First-principles data

| Crystal | Space group | Case | Functional | Remark | Result | measured |
|---|---|---|---|---|---|---|
| monoclinic PbMnBr₄ | P2/m, #10 | sheet, N = 2 layers | r2SCAN+D3(BJ) | - | net magnetic moment μ 0.83 μ_B/atom | - |
| RbBS₂ | - | (11-20) film, roughly 8 angstroms thick | HSE06 | - | computed electronic band gap 3.78 eV | - |
| hexagonal RbNiBr₃ (10-10) surface | P6₃/mmc, #194 | 6.3 Å thick film | HSE06 | not the ground state | avg. NN distance rNN 2.739 angstrom; slab thickness between the outermost nuclei 3.966 angstrom; minimum distance between any two atoms 2.533 angstrom | - |
| Cs2PbBrI3 | Immm | (010) surface, 9.3 Å film | PBEsol | - | surface energy per unit area 0.10 J/m2 | - |
| TiCo2Al2 | I4/mmm | neutral H interstitial, 25-atom cell | r2SCAN | - | near-Fermi-level density of states (DOS, window half-width ≈ 0.4 eV) 0.759 states/eV per atom; DOS spin polarization near EF -40.42 %; maximum local spin moment 1.726 μB | - |
| orthorhombic Rb₄Zn₂PbSn | Amm2, #38 | neutral point defect Pb_Zn, 32-atom supercell | PBEsol | doubtful: the moment doesn't fit the electron count, so bands are partly filled on this k-mesh | computed highest occupied to lowest unoccupied eigenvalue gap 0.000 eV | - |
| monoclinic Mo₅Se₉Te | Cm, #8 | - | r2SCAN+D3(BJ) | - | hole conductivity effective mass (directional harmonic mean) 0.958 mₑ | - |
| La2Sn2O7 | Fd-3m | Hf substituting for Sn, 1 in 8 | DD-r2SCANH | - | computed largest energy gap near the Fermi level 5.681 eV; computed highest occupied to lowest unoccupied eigenvalue gap 5.681 eV | undoped La2Sn2O7 (pyrochlore, Fd-3m): band gap 4.5 eV |